Q: What does r2SCANh, of the electrons alone, at long wavelengths give for SnGeS2 (space group Pmc2_1, no. 26)?
A: The birefringence is 0.166 and the refractive index is 3.135.